Simulation summary

Formula; Space group; Case; Functional; Remark; Formation energy [eV]
Mg₃TiTa₃N₈; R3̄m, #166; neutral Ta antisite on the Mg site, 30-atom cell, chemical potentials of the pure elements; PBEsol; -; -0.95
Ir2RhCo4Ni; P4/mmm; neutral Ir vacancy (next to 8 Co and 4 Ni), 32-atom cell, from the pure elements; r2SCAN; -; 1.84
ZrTa₂C₃; C2/c, #15; neutral Ta vacancy (site 1 of 2), 36-atom cell, chemical potentials of the pure elements; PET-MAD-S 1.6 (machine-learned potential); -; 5.33
La₂Cu₃Ge; Fmmm, #69; neutral Cu vacancy (site 2 of 2), 36-atom cell, chemical potentials of the pure elements; r2SCAN; -; 0.84
InB₅P₃As₃; Cm, #8; neutral B vacancy (site 2 of 5), 36-atom cell, chemical potentials of the pure elements; LDA; doubtful: it includes the strain energy of another functional's geometry; 0.15
TiAl; I4₁/amd, #141; neutral Al vacancy, 36-atom host supercell, Ti-rich regime; r2SCAN; -; 2.15
La₈AsTe₄S₃; R3̄m, #166; neutral Te antisite on the S site, 32-atom cell, chemical potentials of the pure elements; PET-OMAD-S (machine-learned potential); -; 1.51
Sc₅Si₂As; Fmmm, #69; neutral Sc vacancy (14-fold site), 32-atom cell, chemical potentials of the pure elements; TM; doubtful: it includes the strain energy of another functional's geometry; 1.65
GeSi4C4Sn; Cm; neutral C vacancy (4-fold site), 30-atom cell, from the pure elements; PBEsol; doubtful: the cell isn't fully relaxed; 3.21
ScMnFe₄; F4̄3m, #216; neutral Sc antisite on the Fe site, 24-atom cell, chemical potentials of the pure elements; PBEsol; -; 1.21
Sr₂Pt₄GaAl₃; P4̄m2, #115; neutral Pt vacancy (site 2 of 3), 30-atom cell, chemical potentials of the pure elements; PET-MAD-S 1.6 (machine-learned potential); -; 1.90
Sr₂Pd₄Sn₃As; P4̄m2, #115; neutral Sn antisite on the Pd site (site 1 of 3), 30-atom cell, chemical potentials of the pure elements; PBEsol; -; 0.83
Hf₅MnSb₂; C2/c, #15; neutral Mn antisite on the Sb site, 32-atom cell, chemical potentials of the pure elements; r2SCAN; doubtful; 1.76
Ta₄W₃Mo₄; C2/m, #12; neutral W vacancy (next to 3 Mo, 3 Ta and 2 W), 44-atom cell, chemical potentials of the pure elements; rev-vdW-DF2; doubtful: it includes the strain energy of another functional's geometry; 4.10
double perovskite Ba₂ZnReO₆; -; neutral Re vacancy, 40-atom cell, chemical potentials of the pure elements; r2SCAN; -; 8.81
Sc₅TiAs₆; C2/m, #12; neutral Sc vacancy (site 2 of 3), 36-atom cell, chemical potentials of the pure elements; PBEsol; doubtful; 4.47